DFT results

Crystal & Symmetry & Method & Remark & Result \\
\hline
BeZn$_4$S$_5$ & I$\bar{4}$m2, no. 119 & DFT-PBEsol & - & hole mass (harmonic mean over directions) 0.408 m_e; shear modulus (Hill average) 38.65 GPa; Young's modulus (Hill average) 100.2 GPa; elastic constant C11 141.4 GPa; elastic constant C12 37.59 GPa \\
MgScNO & Pmma, no. 51 & DFT-PBEsol & - & hole mass (harmonic mean over directions) 0.557 m_e; shear modulus (Hill average) 62.23 GPa; Young's modulus (Hill average) 162.8 GPa; Poisson's ratio (Hill average) 0.308; longitudinal speed of sound in a polycrystal 8.161 km/s \\
GaSc2Al2N5 & C2 & DFT-r2SCAN & doubtful & hole mass (harmonic mean over directions) 2.878 m_e \\
Cs3RbCu2AsP & Pm & vdW-DF3-opt1 & - & hole mass (harmonic mean over directions) 0.990 m_e \\
Cd4SSe2Te & Pmm2 & DFT-r2SCAN & - & hole mass (harmonic mean over directions) 0.257 m_e \\
MgGeS$_3$ & R$\bar{3}$, no. 148 & TASK & - & hole mass (harmonic mean over directions) 0.713 m_e \\
Li$_2$PdH$_4$ & I4/mmm, no. 139 & LDA+SOC & - & hole mass (harmonic mean over directions) 1.215 m_e \\
Ba$_2$CaSbBr$_2$Cl & P4/mmm, no. 123 & MS1 & - & hole mass (harmonic mean over directions) 0.335 m_e \\